Computed values

formula  symmetry  system  functional  remark  result
monoclinic Ni7 Pd5  C2/m  (100) slab, t_film = 5.8 Å  r2SCAN  -  specific surface energy 1.74 J/m²
cubic Al16 Rh7 Ti6  Fm-3m  neutral Rh_Ti center, 29-atom supercell, referenced to the pure elements  r2SCAN  -  defect formation enthalpy ΔH_f -0.21 eV
orthorhombic Au1 Cu4 Mg3 Zn1  Fmm2  -  SevenNet-l3i5 (machine-learned potential)  -  E_f -0.16 eV per atom
rhombohedral N7 Nb1 Ti4 Zr2  R-3m  -  PBEsol  -  elastic stiffness coefficient c33 485.0 GPa; elastic stiffness coefficient c44 215.4 GPa; ν_H 0.243
monoclinic ordered Sn0.375Si0.625  Pm  Bi_Sn center (site 1 of 3), 1 of 12 replaced  r2SCAN  doubtful: it includes the strain energy of another functional's geometry  substitution energy E_sub 1.16 eV
Nb2VWC3  R3m  (11-20) surface, 4.6 Å film  r²SCAN+SOC  -  electronic density of states near the Fermi level (within about 0.2 eV) 0.690 states/eV per atom
hexagonal Ga1 Pt1 Sc1  P-6m2  Mg_Sc center, 1 of 12 replaced  PBEsol  -  electronic density of states near the Fermi level (within about 0.4 eV) 0.586 states/eV per atom
orthorhombic Ag1 Bi1 Ca1  Cmc21  Cd_Ag center, 1 of 8 replaced  MS1  doubtful: it includes the strain energy of another functional's geometry  substitution energy E_sub 0.68 eV